Task: estimate the hybrid DFT (HSE06) result for Au3NbSe4 (P-43m, No. 215).
Answer: ΔH_f -0.43 eV atom⁻¹

Q: What does DFT (LDA) give for HfTa2O4 (I41/amd, No. 141) (remark: doubtful: it includes the strain energy of another functional's geometry)?
A: The ΔH_f is -2.56 eV atom⁻¹.

Q: What does optB86b-vdW give for K2NaTa3O9 (P-3m1, No. 164) (remark: doubtful: it includes the strain energy of another functional's geometry)?
A: The ΔH_f is -2.88 eV atom⁻¹.

Task: estimate the AM05 result for Cd2Hg2STe3 (P3m1, No. 156) (remark: doubtful: it includes the strain energy of another functional's geometry).
Answer: ΔH_f -0.25 eV atom⁻¹

Q: What does DFT-PBEsol give for CaLaAuZn (F-43m, No. 216)?
A: The ΔH_f is -0.52 eV atom⁻¹.

Q: What does DFT-PBEsol give for MnIrPtAl (F-43m)?
A: The ΔH_f is -0.55 eV atom⁻¹.

Task: estimate the DFT (r2SCAN) result for TaNbW8Mo2 (P-1, No. 2).
Answer: ΔH_f -0.07 eV atom⁻¹

Q: What does mBEEF give for Cd2SnGeP4 (I-4, No. 82)?
A: The ΔH_f is -0.13 eV atom⁻¹.

Q: What does SCAN+rVV10 give for YCoC2 (Amm2, No. 38) (remark: doubtful: it includes the strain energy of another functional's geometry)?
A: The ΔH_f is -0.43 eV atom⁻¹.

Q: What does r2SCAN+D4 give for KTlSi (P-6m2, No. 187)?
A: The ΔH_f is 0.07 eV atom⁻¹.

Task: estimate the PET-MAD-S 1.6 (machine-learned potential) result for In2Ga3AlAs6 (P3m1).
Answer: ΔH_f -0.42 eV atom⁻¹

Task: estimate the r2SCAN+D3(BJ)-ATM result for Al4PAsSb2 (P3m1, No. 156).
Answer: ΔH_f -0.38 eV atom⁻¹

Q: What does SCAN+rVV10 give for HfZrTiTe6 (R3)?
A: The ΔH_f is -0.85 eV atom⁻¹.

Q: What does MACE-MPA-0 (machine-learned potential) give for Zr3Co4Zn (R-3m)?
A: The ΔH_f is -0.29 eV atom⁻¹.

Q: What does SCAN+rVV10 give for GaAl4N5 (Immm, No. 71)?
A: The ΔH_f is -1.30 eV atom⁻¹.

Q: What does PET-OMat-S+D3(BJ) (machine-learned potential) give for In3Al2P3Sb2 (R3m)?
A: The ΔH_f is -0.14 eV atom⁻¹.